DFT results

GFN1-xTB (tight binding) gives Ga2AlAs3 in Pm a B0 of 58 GPa.